DFT results

A nickel-for-aluminum substitution in α-aluminum(III) oxide [R-3c] (charge +1, atom: Ni with 6 O at 1.88 to 1.90 Å, part of the defect) was studied in r²SCAN ΔSCF (remark: such values missed their lab check, which had only other elements; less sure, as charge may have moved towards the hole), where its Ni 2p core-level binding energy shift relative to interstitial Ni in charge state 0 equals 7.74 eV and its final-state contribution to the Ni 2p core-level shift relative to interstitial Ni in charge state 0 equals -1.55 eV.
The carbon–nickel complex (C_Si–Ni_i) in elemental silicon (charge 0, atom: Ni with 7 Si at 2.26 to 2.92 Å, part of the defect) was studied in PBEsol ΔSCF on r²SCAN geometries (remark: such values missed their lab check, which had only other elements; one k-point can split like atoms by about 0.3 eV), where its Ni 2p core-level binding energy shift relative to interstitial Ni in charge state 0 equals 0.13 eV.